Computed values

MgCd2S2Te in P3m1, at 3 GPa by PET-OMAD-S (machine-learned potential) => volume 25.6 Å³ per atom
tetragonal Zn2Cd4Ca in I4/mmm by DFT (r2SCAN) => phonon-limited resistivity at 300 K 16.9 μΩ cm